First-principles data

According to transition-state theory on ωB97M-V//PBE0-D3(BJ), the gas-phase reaction Hf(OiPr)4 + HF → HfF(OiPr)3 + iPrOH (remark: not checked against measurements; the reactants first form a complex; the barrier from the reactants' complex may be much higher) has a log10 of the rate per molecule in s⁻¹ under 100 Pa of the co-reactant (200 °C) of 6.2, a log10 of the rate per molecule in s⁻¹ under 100 Pa of the co-reactant (300 °C) of 5.3 and a log10 of the rate per molecule in s⁻¹ under 100 Pa of the co-reactant (400 °C) of 4.7.
According to transition-state theory on ωB97M(2)//PBE0-D3(BJ), the gas-phase reaction SiMe3(NC4H8) + H2O → SiMe3(OH) + pyrrolidine (NC4H8: pyrrolidino) (remark: not checked against measurements; the barrier from the reactants' complex may be much higher) has a log10 of the rate per molecule in s⁻¹ under 100 Pa of the co-reactant (200 °C) of -7.4, a log10 of the rate per molecule in s⁻¹ under 100 Pa of the co-reactant (300 °C) of -5.8 and a log10 of the rate per molecule in s⁻¹ under 100 Pa of the co-reactant (400 °C) of -4.6.
According to transition-state theory on ωB97M-V//PBE0-D3(BJ), the gas-phase reaction SiH2Me2 + NH3 → SiH2Me(NH2) + CH4 (remark: not checked against measurements; the barrier from the reactants' complex may be much higher) has a log10 of the rate per molecule in s⁻¹ under 100 Pa of the co-reactant (200 °C) of -19.9, a log10 of the rate per molecule in s⁻¹ under 100 Pa of the co-reactant (300 °C) of -15.9 and a log10 of the rate per molecule in s⁻¹ under 100 Pa of the co-reactant (400 °C) of -13.0.
According to transition-state theory on ωB97M-V//PBE0-D3(BJ), the gas-phase reaction Zr(OMe)4 + NH3 → Zr(NH2)(OMe)3 + MeOH (remark: not checked against measurements; the saddle lies below the separated products; the barrier from the reactants' complex may be much higher) has a log10 of the rate per molecule in s⁻¹ under 100 Pa of the co-reactant (200 °C) of -1.7, a log10 of the rate per molecule in s⁻¹ under 100 Pa of the co-reactant (300 °C) of -0.8 and a log10 of the rate per molecule in s⁻¹ under 100 Pa of the co-reactant (400 °C) of -0.1.
At the transition-state theory on CCSD(T)//PBE0-D3(BJ) level, the gas-phase reaction RuCp2 + HF → RuCpF + CpH (remark: not checked against measurements; the saddle lies below the separated products; the barrier from the reactants' complex may be much higher) shows a log10 of the rate per molecule in s⁻¹ under 100 Pa of the co-reactant (200 °C) of -19.5, a log10 of the rate per molecule in s⁻¹ under 100 Pa of the co-reactant (300 °C) of -14.4 and a log10 of the rate per molecule in s⁻¹ under 100 Pa of the co-reactant (400 °C) of -10.9.
At the transition-state theory on PBE0-D3(BJ)//ωB97M-V level, the gas-phase reaction Ga(OtBu)3 + HF → GaF(OtBu)2 + tBuOH (remark: not checked against measurements; the saddle lies below the separated products; the reactants first form a complex; the barrier from the reactants' complex may be much higher) shows a log10 of the rate per molecule in s⁻¹ under 100 Pa of the co-reactant (400 °C) of 6.8.
At the transition-state theory on ωB97M(2)//PBE0-D3(BJ) level, the gas-phase reaction FeCp2 + H2O → FeCp(OH) + CpH (remark: not checked against measurements; the saddle lies below the separated products; far from the other functionals; the products need a change of spin; the barrier from the reactants' complex may be much higher) shows a log10 of the rate per molecule in s⁻¹ under 100 Pa of the co-reactant (200 °C) of -30.8, a log10 of the rate per molecule in s⁻¹ under 100 Pa of the co-reactant (300 °C) of -24.7 and a log10 of the rate per molecule in s⁻¹ under 100 Pa of the co-reactant (400 °C) of -20.3.
According to transition-state theory on r2SCAN-D4//PBE0-D3(BJ), the gas-phase reaction SnI4 + H2O → SnI3(OH) + HI (remark: not checked against measurements; the saddle lies below the separated products; the barrier from the reactants' complex may be much higher) has a log10 of the rate per molecule in s⁻¹ under 100 Pa of the co-reactant (200 °C) of -4.8, a log10 of the rate per molecule in s⁻¹ under 100 Pa of the co-reactant (300 °C) of -3.3 and a log10 of the rate per molecule in s⁻¹ under 100 Pa of the co-reactant (400 °C) of -2.3.
According to transition-state theory on ωB97M(2)//PBE0-D3(BJ), the gas-phase reaction Ta(NtBu)(NEtMe)3 + NH3 → Ta(NtBu)(NH2)(NEtMe)2 + HNEtMe (remark: not checked against measurements; the barrier from the reactants' complex may be much higher) has a log10 of the rate per molecule in s⁻¹ under 100 Pa of the co-reactant (200 °C) of -1.8, a log10 of the rate per molecule in s⁻¹ under 100 Pa of the co-reactant (300 °C) of -1.2 and a log10 of the rate per molecule in s⁻¹ under 100 Pa of the co-reactant (400 °C) of -0.7.
According to transition-state theory on CCSD(T)//PBE0-D3(BJ), the gas-phase reaction SbI3 + HF → SbFI2 + HI (remark: not checked against measurements; the barrier from the reactants' complex may be much higher) has a log10 of the rate per molecule in s⁻¹ under 100 Pa of the co-reactant (200 °C) of -5.8, a log10 of the rate per molecule in s⁻¹ under 100 Pa of the co-reactant (300 °C) of -4.2 and a log10 of the rate per molecule in s⁻¹ under 100 Pa of the co-reactant (400 °C) of -3.1.
According to transition-state theory on CCSD(T)//PBE0-D3(BJ), the gas-phase reaction TiBr4 + NH3 → TiBr3(NH2) + HBr (remark: not checked against measurements; the barrier from the reactants' complex may be much higher) has a log10 of the rate per molecule in s⁻¹ under 100 Pa of the co-reactant (200 °C) of -6.0, a log10 of the rate per molecule in s⁻¹ under 100 Pa of the co-reactant (300 °C) of -4.4 and a log10 of the rate per molecule in s⁻¹ under 100 Pa of the co-reactant (400 °C) of -3.2.
According to transition-state theory on CCSD(T)//PBE0-D3(BJ), the gas-phase reaction Al(iPr)3 + HF → Al(iPr)2F + C3H8 (remark: not checked against measurements; the reactants first form a complex; the barrier from the reactants' complex may be much higher) has a log10 of the rate per molecule in s⁻¹ under 100 Pa of the co-reactant (200 °C) of 4.2, a log10 of the rate per molecule in s⁻¹ under 100 Pa of the co-reactant (300 °C) of 3.9 and a log10 of the rate per molecule in s⁻¹ under 100 Pa of the co-reactant (400 °C) of 3.6.
According to transition-state theory on r2SCAN-D4//PBE0-D3(BJ), the gas-phase reaction SiI4 + H2S → SiI3(SH) + HI (remark: not checked against measurements; the barrier from the reactants' complex may be much higher) has a log10 of the rate per molecule in s⁻¹ under 100 Pa of the co-reactant (200 °C) of -10.2, a log10 of the rate per molecule in s⁻¹ under 100 Pa of the co-reactant (300 °C) of -7.8 and a log10 of the rate per molecule in s⁻¹ under 100 Pa of the co-reactant (400 °C) of -6.2.
According to transition-state theory on CCSD(T)//PBE0-D3(BJ), the gas-phase reaction CoCp(CO)2 + H2O → Co(OH)(CO)2 + CpH (remark: not checked against measurements; the saddle lies below the separated products; a ground state's spin is unsure; a large T1 diagnostic; the products need a change of spin; the barrier from the reactants' complex may be much higher) has a log10 of the rate per molecule in s⁻¹ under 100 Pa of the co-reactant (200 °C) of -17.4, a log10 of the rate per molecule in s⁻¹ under 100 Pa of the co-reactant (300 °C) of -13.9 and a log10 of the rate per molecule in s⁻¹ under 100 Pa of the co-reactant (400 °C) of -11.5.
At the transition-state theory on ωB97M(2)//PBE0-D3(BJ) level, the gas-phase reaction SiH(NMe2)3 + HF → SiHF(NMe2)2 + HNMe2 (remark: not checked against measurements; the barrier from the reactants' complex may be much higher) shows a log10 of the rate per molecule in s⁻¹ under 100 Pa of the co-reactant (200 °C) of 1.7, a log10 of the rate per molecule in s⁻¹ under 100 Pa of the co-reactant (300 °C) of 1.8 and a log10 of the rate per molecule in s⁻¹ under 100 Pa of the co-reactant (400 °C) of 1.8.
At the transition-state theory on PBE0-D3(BJ)//ωB97M-V level, the gas-phase reaction IrCl3 + H2 → IrHCl2 + HCl (remark: not checked against measurements; oxidative addition wasn't searched) shows a log10 of the rate per molecule in s⁻¹ under 100 Pa of the co-reactant (200 °C) of 2.1, a log10 of the rate per molecule in s⁻¹ under 100 Pa of the co-reactant (300 °C) of 2.5 and a log10 of the rate per molecule in s⁻¹ under 100 Pa of the co-reactant (400 °C) of 2.9.
According to transition-state theory on ωB97M(2)//PBE0-D3(BJ), the gas-phase reaction Rh(Me-amd)3 + NH3 → Rh(NH2)(Me-amd)2 + HMe-amd (Me-amd: N,N'-dimethylacetamidinato) (remark: not checked against measurements; the saddle lies below the separated products; the reactants first form a complex; the barrier from the reactants' complex may be much higher) has a log10 of the rate per molecule in s⁻¹ under 100 Pa of the co-reactant (200 °C) of -5.2, a log10 of the rate per molecule in s⁻¹ under 100 Pa of the co-reactant (300 °C) of -2.6 and a log10 of the rate per molecule in s⁻¹ under 100 Pa of the co-reactant (400 °C) of -0.9.
According to transition-state theory on ωB97M-V, the gas-phase reaction AlEt2Cl + H2O → AlEt2(OH) + HCl (remark: not checked against measurements; the saddle lies below the separated products; the reactants first form a complex; the barrier from the reactants' complex may be much higher) has a log10 of the rate per molecule in s⁻¹ under 100 Pa of the co-reactant (200 °C) of 2.4, a log10 of the rate per molecule in s⁻¹ under 100 Pa of the co-reactant (300 °C) of 2.4 and a log10 of the rate per molecule in s⁻¹ under 100 Pa of the co-reactant (400 °C) of 2.5.
At the transition-state theory on r2SCAN-D4//PBE0-D3(BJ) level, the gas-phase reaction MoCpMe(CO)3 + NH3 → MoCp(NH2)(CO)3 + CH4 (remark: not checked against measurements; the barrier from the reactants' complex may be much higher) shows a log10 of the rate per molecule in s⁻¹ under 100 Pa of the co-reactant (200 °C) of -20.1, a log10 of the rate per molecule in s⁻¹ under 100 Pa of the co-reactant (300 °C) of -16.0 and a log10 of the rate per molecule in s⁻¹ under 100 Pa of the co-reactant (400 °C) of -13.2.
At the transition-state theory on PBE0-D3(BJ) level, the gas-phase reaction Mo(EtCp)2H2 + NH3 → Mo(EtCp)H2(NH2) + EtCpH (remark: not checked against measurements; the saddle lies below the separated products; the barrier from the reactants' complex may be much higher) shows a log10 of the rate per molecule in s⁻¹ under 100 Pa of the co-reactant (200 °C) of -18.9, a log10 of the rate per molecule in s⁻¹ under 100 Pa of the co-reactant (300 °C) of -15.2 and a log10 of the rate per molecule in s⁻¹ under 100 Pa of the co-reactant (400 °C) of -12.6.
According to transition-state theory on r2SCAN-D4//ωB97M-V, the gas-phase reaction TiCp2Me2 + H2 → TiCp2HMe + CH4 (remark: not checked against measurements) has a log10 of the rate per molecule in s⁻¹ under 100 Pa of the co-reactant (200 °C) of -6.2, a log10 of the rate per molecule in s⁻¹ under 100 Pa of the co-reactant (300 °C) of -4.6 and a log10 of the rate per molecule in s⁻¹ under 100 Pa of the co-reactant (400 °C) of -3.4.
At the transition-state theory on PBE0-D3(BJ)//ωB97M-V level, the gas-phase reaction WCl6 + SiH4 → WHCl5 + SiH3Cl (remark: not checked against measurements) shows a log10 of the rate per molecule in s⁻¹ under 100 Pa of the co-reactant (200 °C) of -6.3, a log10 of the rate per molecule in s⁻¹ under 100 Pa of the co-reactant (300 °C) of -4.5 and a log10 of the rate per molecule in s⁻¹ under 100 Pa of the co-reactant (400 °C) of -3.1.
At the transition-state theory on ωB97M-V//PBE0-D3(BJ) level, the gas-phase reaction In(NEtMe)3 + H2O → In(NEtMe)2(OH) + HNEtMe (remark: not checked against measurements; the saddle lies below the separated products; the reactants first form a complex; the barrier from the reactants' complex may be much higher) shows a log10 of the rate per molecule in s⁻¹ under 100 Pa of the co-reactant (300 °C) of 6.1 and a log10 of the rate per molecule in s⁻¹ under 100 Pa of the co-reactant (400 °C) of 5.5.
At the transition-state theory on ωB97M-V//PBE0-D3(BJ) level, the gas-phase reaction InMe2(dmp) + H2O → InMe(OH)(dmp) + CH4 (dmp: 3-dimethylaminopropyl) (remark: not checked against measurements; the barrier from the reactants' complex may be much higher) shows a log10 of the rate per molecule in s⁻¹ under 100 Pa of the co-reactant (200 °C) of -5.1, a log10 of the rate per molecule in s⁻¹ under 100 Pa of the co-reactant (300 °C) of -3.8 and a log10 of the rate per molecule in s⁻¹ under 100 Pa of the co-reactant (400 °C) of -2.9.
According to transition-state theory on ωB97M(2)//PBE0-D3(BJ), the gas-phase reaction Li(dmap) + H2O → Li(OH) + Hdmap (dmap: 1-dimethylamino-2-propoxo) (remark: not checked against measurements; the saddle lies below the separated products; the reactants first form a complex; the barrier from the reactants' complex may be much higher) has a log10 of the rate per molecule in s⁻¹ under 100 Pa of the co-reactant (200 °C) of 2.7, a log10 of the rate per molecule in s⁻¹ under 100 Pa of the co-reactant (300 °C) of 3.5 and a log10 of the rate per molecule in s⁻¹ under 100 Pa of the co-reactant (400 °C) of 4.1.
According to transition-state theory on PBE0-D3(BJ), the gas-phase reaction PF3 + NH3 → PF2(NH2) + HF (remark: not checked against measurements; the barrier from the reactants' complex may be much higher) has a log10 of the rate per molecule in s⁻¹ under 100 Pa of the co-reactant (200 °C) of -8.3, a log10 of the rate per molecule in s⁻¹ under 100 Pa of the co-reactant (300 °C) of -6.3 and a log10 of the rate per molecule in s⁻¹ under 100 Pa of the co-reactant (400 °C) of -4.9.
At the transition-state theory on CCSD(T)//PBE0-D3(BJ) level, the gas-phase reaction InEt3 + HF → InEt2F + C2H6 (remark: not checked against measurements; the reactants first form a complex; the barrier from the reactants' complex may be much higher) shows a log10 of the rate per molecule in s⁻¹ under 100 Pa of the co-reactant (200 °C) of 1.9, a log10 of the rate per molecule in s⁻¹ under 100 Pa of the co-reactant (300 °C) of 2.0 and a log10 of the rate per molecule in s⁻¹ under 100 Pa of the co-reactant (400 °C) of 2.1.
According to transition-state theory on PBE0-D3(BJ), the gas-phase reaction BH3 + HF → BH2F + H2 (remark: not checked against measurements; the barrier from the reactants' complex may be much higher) has a log10 of the rate per molecule in s⁻¹ under 100 Pa of the co-reactant (200 °C) of 1.1, a log10 of the rate per molecule in s⁻¹ under 100 Pa of the co-reactant (300 °C) of 1.5 and a log10 of the rate per molecule in s⁻¹ under 100 Pa of the co-reactant (400 °C) of 1.8.
According to transition-state theory on r2SCAN-D4//PBE0-D3(BJ), the gas-phase reaction SnEt4 + H2O → SnEt3(OH) + C2H6 (remark: not checked against measurements; the barrier from the reactants' complex may be much higher) has a log10 of the rate per molecule in s⁻¹ under 100 Pa of the co-reactant (200 °C) of -10.4, a log10 of the rate per molecule in s⁻¹ under 100 Pa of the co-reactant (300 °C) of -8.1 and a log10 of the rate per molecule in s⁻¹ under 100 Pa of the co-reactant (400 °C) of -6.5.
According to transition-state theory on r2SCAN-D4//PBE0-D3(BJ), the gas-phase reaction SiH3(NEt2) + H2O → SiH3(OH) + HNEt2 (remark: not checked against measurements; the barrier from the reactants' complex may be much higher) has a log10 of the rate per molecule in s⁻¹ under 100 Pa of the co-reactant (200 °C) of -4.3, a log10 of the rate per molecule in s⁻¹ under 100 Pa of the co-reactant (300 °C) of -3.2 and a log10 of the rate per molecule in s⁻¹ under 100 Pa of the co-reactant (400 °C) of -2.5.
At the transition-state theory on ωB97M(2)//PBE0-D3(BJ) level, the gas-phase reaction ZrF4 + H2S → ZrF3(SH) + HF (remark: not checked against measurements; the saddle lies below the separated products; the barrier from the reactants' complex may be much higher) shows a log10 of the rate per molecule in s⁻¹ under 100 Pa of the co-reactant (200 °C) of -3.2, a log10 of the rate per molecule in s⁻¹ under 100 Pa of the co-reactant (300 °C) of -2.1 and a log10 of the rate per molecule in s⁻¹ under 100 Pa of the co-reactant (400 °C) of -1.3.
At the transition-state theory on ωB97M-V//PBE0-D3(BJ) level, the gas-phase reaction MoCpH(CO)3 + H2 → MoH2(CO)3 + CpH (remark: not checked against measurements; the saddle lies below the separated products; oxidative addition wasn't searched) shows a log10 of the rate per molecule in s⁻¹ under 100 Pa of the co-reactant (200 °C) of -25.6, a log10 of the rate per molecule in s⁻¹ under 100 Pa of the co-reactant (300 °C) of -19.6 and a log10 of the rate per molecule in s⁻¹ under 100 Pa of the co-reactant (400 °C) of -16.1.